Computed values

When fcc Au Σ7 (321)[-111] symmetrical tilt boundary containing K (A = 0.95 nm² per solute) is calculated with DFT-PBEsol (remark: the same calculation in r2SCAN missed its lab check), the ΔE_seg for the most stable segregation site, bulk Au substitutional reference (negative = attractive) is -0.97 eV.